DFT results

| Formula | Space group | Theory | Result |
|---|---|---|---|
| monoclinic V<sub>2</sub>TaAg<sub>2</sub>Se<sub>6</sub> | C2/m, #12 | r2SCAN meta-GGA | mean Bader effective charge Q<sub>B</sub> of Ag 0.46 e; mean Bader effective charge Q<sub>B</sub> of Ta 1.94 e; mean Bader effective charge Q<sub>B</sub> of V 1.33 e; mean Bader effective charge Q<sub>B</sub> of Se -0.92 e |
| La3Ni2Al3 | Cmcm | r2SCAN meta-GGA | mean Bader effective charge Q<sub>B</sub> of La 1.18 e; mean Bader effective charge Q<sub>B</sub> of Ni -2.05 e; mean Bader effective charge Q<sub>B</sub> of Al 0.19 e |